DFT results

CH₄ adsorbate on a clean GaAs(110) substrate, molecular adsorption, coverage 0.74 nm⁻² / r²SCAN+rVV10 / min. nonbonded d(C···Ga), C in adsorbate, Ga in surface 3.20 Å / maximum adsorption-induced C–H bond length change 0.005 Å